Simulation summary

Co3PtAl4 (space group Im-3m) | PET-OMat-S (machine-learned potential) | arithmetic mean of the Voigt and Reuss shear moduli: 51.22 GPa | Hill-averaged Young's modulus: 139.4 GPa | highest Gamma-point phonon wavenumber of the calculated cell: 379.1 1/cm | mixing energy relative to CoAl and PtAl in the Pm-3m structure: 38.27 meV atom⁻¹ | Hill-averaged Poisson ratio: 0.361 | polycrystalline P-wave velocity: 5.444 km/s
NaBaIrH6 (space group F-43m), neutral Na antisite on the Ir site (Na_Ir), simulation box of 72 atoms | SCAN+rVV10 | calculated maximum gap around the Fermi energy: 2.760 eV | calculated ε(lowest unoccupied) − ε(highest occupied): 0.250 eV
V4SbSe8 (space group F-43m), (001) surface, 5.1 Å film | DFT-PBEsol | near-Fermi-level density of states (DOS, window half-width ≈ 0.2 eV): 0.496 states/eV per atom | electron spin polarization in an energy window around EF: 25.40 % | highest spin moment of any atom: 0.953 Bohr magnetons
AgNi2GaF8 (space group Cmmm), neutral missing Ni atom (V_Ni), simulation box of 24 atoms | r²SCAN+rVV10 | net spin magnetisation per cell: 6 Bohr magnetons | highest spin moment of any atom: 1.809 Bohr magnetons